Task: estimate the r2SCAN+rVV10 result for the etch step *AlCl + *Cl → AlCl2(g) (the Al is an adatom, and takes Cl from the terrace) on NiAl(110) with 4.3 Cl per square nanometre adsorbed on its terrace (0.92 nm² slab cell).
Answer: Al-Cl separation at the saddle point (bond formed in the reaction) 2.92 Å, Ni–Cl distance at the saddle point, shorter of two bonds broken by the reaction 2.60 Å, r‡(Ni-Cl), longer of two cleaved bonds 4.32 Å and ω_imag at the TS, lower bound on its absolute value 100 1/cm